We ran r²SCAN on Ir on the Si site in MoSi₂ (I4/mmm, #139) (remark: not checked against measurements; may not be converged with the cell's size) and found that its defect formation energy of dissolved Ir, chemical potentials fixed by bulk Ir and bulk Si is 3.18 eV.
When interstitial P in OsAl (Pm-3m) (most stable site, P next to 2 Al and 4 Os, P taken from P2 gas) is calculated with r2SCAN+rVV10 on rescaled r2SCAN geometries (remark: not checked against measurements), the E_sol (no ZPE) is 2.60 eV and the energy of dissolution (r2SCAN ZPVE included) is 2.67 eV.
When Br trapped at a vacancy of Rh in RhSi (Pnma, #62) (Br neighboring 6 Si and 1 Rh, vacancy creation included, reference states: Br₂(g) for added Br, elemental rhodium for removed Rh) is calculated with r2SCAN+rVV10 on rescaled r2SCAN geometries (remark: not checked against measurements), the E_sol (no ZPE) is 5.03 eV and the energy of dissolution (r2SCAN ZPVE included) is 5.05 eV.
We ran optB86b-vdW on r2SCAN geometries on interstitial Si in TaN (P-62m) (remark: not checked against measurements; may not be converged with the cell's size; it pushes an atom of N off its site) and found that its solution energy of Si relative to bulk Si is 6.35 eV.
When one Ar atom in amorphous Ta₃N₅ network (guest in the most stable position of one cell, its centre 0.55 Å from the nearest atom of the empty glass, nearest guest–host pair Ar–N at 2.60 Å) is calculated with rev-vdW-DF2 on r2SCAN+rVV10 geometries (remark: not checked against measurements; a learned potential made the glass; bonds of the glass change; counted from a lower form of the glass), the energy of solution from the gas phase (negative if energetically favourable) is 1.61 eV.
We ran PBEsol on r2SCAN geometries on an added Mn atom in a-Si₂N₂O (net charge +2, Fermi energy at midgap, cell average over ground-state sites) (remark: not checked against measurements; a learned potential made the glass; the guest binds to a flaw of the glass in some cells) and found that its E_sol (ref. bulk Mn) is 2.51 eV and its solution energy relative to an isolated Mn atom is -2.05 eV.
We ran optB86b-vdW on r2SCAN geometries on Cr on the Ti site in B₂Ti (P6/mmm, #191) (chemical potentials bounded by the elemental phases or spontaneous vacancy formation, competing compounds not considered) (remark: not checked against measurements; may not be converged with the cell's size) and found that its dissolution energy of Cr from bulk Cr (Ti-rich) is 2.59 eV and its dissolution energy of Cr from bulk Cr (B-rich) is -0.70 eV.
When an Os substitutional in Al (Fm-3m, #225) is calculated with PBEsol on r2SCAN geometries (remark: not checked against measurements), the solution energy of Os relative to bulk Os is -1.01 eV.
We ran PBEsol on r2SCAN geometries on La on the Ta site in N₆Ta₅ (P6₃/mcm, #193) (energetically preferred site among the inequivalent ones) (remark: not checked against measurements) and found that its defect formation energy of dissolved La, chemical potentials fixed by bulk La and bulk Ta is 1.74 eV.
When a single Sc impurity atom in fluorosilicate glass (FSG) (SiOF) with 7% F (net charge +3, Fermi energy at midgap, cell average over ground-state sites) is calculated with DD-PBE0 on r2SCAN geometries (remark: not checked against measurements; the glass is a bond-switching model), the solution energy relative to an isolated Sc atom is -3.24 eV.
When C trapped at a vacancy of Ti in TiSi2 (Cmcm) (C next to 3 Si and 2 Ti, including the vacancy's formation, C taken from diamond, removed Ti referred to the pure element) is calculated with PBEsol on rescaled r2SCAN geometries (remark: not checked against measurements), the E_sol (no ZPE) is 4.80 eV.
We ran r²SCAN on an Au interstitial in CMo₂ (Pbcn, #60) (remark: not checked against measurements) and found that its solution energy of Au relative to bulk Au is 6.67 eV.
We ran r²SCAN on an interstitial La atom in densified a-SiO₂ (net charge +1, Fermi energy at midgap, cell average over ground-state sites) (remark: not checked against measurements; the glass is a bond-switching model) and found that its E_sol (ref. bulk La) is -1.85 eV and its solution energy relative to an isolated La atom is -5.78 eV.
When K on the Al site in Al₃Ni₂ (P-3m1, #164) (energetically preferred site among the inequivalent ones) is calculated with r²SCAN (remark: not checked against measurements), the defect formation energy of dissolved K, chemical potentials fixed by bulk K and bulk Al is 5.45 eV.
When Zn on the B site in B₂Hf (P6/mmm, #191) is calculated with r²SCAN (remark: not checked against measurements; may not be converged with the cell's size), the defect formation energy of dissolved Zn, chemical potentials fixed by bulk Zn and bulk B is 3.05 eV.
We ran RPBE on rescaled r2SCAN geometries on a B interstitial in V (Im-3m, #229) (ground-state site, B–V coordination number 6, boron uptake from B₂H₆ with H₂ evolution) (remark: the same calculation in r2SCAN missed its lab check on heats of solution; run without spin, though r2SCAN would give the crystal moments) and found that its E_sol (no ZPE) is 0.29 eV and its energy of dissolution (r2SCAN ZPVE included) is -0.03 eV.
We ran PBEsol on r2SCAN geometries on an added In atom in a-Zn₂SiO₄ (net charge +1, Fermi energy at midgap, cell average over ground-state sites) (remark: not checked against measurements; a learned potential made the glass) and found that its E_sol (ref. bulk In) is -0.37 eV and its solution energy relative to an isolated In atom is -3.10 eV.
When Be on the C site in CTa₂ (P-3m1, #164) is calculated with r²SCAN (remark: not checked against measurements), the defect formation energy of dissolved Be, carbon chemical potential from diamond, Be from its bulk is 3.42 eV.
We ran r²SCAN on P trapped at a vacancy of C in WC (P-6m2) (P next to 6 W and 8 C, including the vacancy's formation, P taken from PH3 with release of H2, removed C referred to the pure element) (remark: not checked against measurements) and found that its E_sol (no ZPE) is 1.14 eV and its ZPE-corrected solution energy is 0.99 eV.
When an added Nb atom in a-W₆₄B₂₀N₁₆ (largest interstitial voids as initial sites, relaxed, arithmetic mean over sites) is calculated with RPBE on r2SCAN geometries (remark: not checked against measurements; a learned potential made the glass), the E_sol (ref. bulk Nb) is -0.06 eV.
When P trapped at a vacancy of Ti in Ti2N (P42/mnm) (P next to 5 Ti and 1 N, host N displaced off the lattice sites, including the vacancy's formation, P taken from PH3 with release of H2, removed Ti referred to the pure element) is calculated with RPBE on rescaled r2SCAN geometries (remark: not checked against measurements), the E_sol (no ZPE) is 3.04 eV and the energy of dissolution (r2SCAN ZPVE included) is 2.87 eV.
We ran PBEsol on r2SCAN geometries on Pd on the Zr site in CZr (Fm-3m, #225) (remark: not checked against measurements) and found that its defect formation energy of dissolved Pd, chemical potentials fixed by bulk Pd and bulk Zr is 5.38 eV.
When an added Rh atom in a-Ta₃N₅ (net charge -1, Fermi energy at midgap, cell average over ground-state sites) is calculated with DD-PBE0 on r2SCAN geometries (remark: not checked against measurements; a learned potential made the glass; charge or spin leaves the guest in some cells), the solution energy relative to an isolated Rh atom is -4.40 eV.
When an added Ir atom in a-GeSe (net charge +1, Fermi energy at midgap, cell average over ground-state sites) is calculated with HSE06 on r2SCAN geometries (remark: not checked against measurements; a learned potential made the glass), the solution energy relative to an isolated Ir atom is -7.31 eV.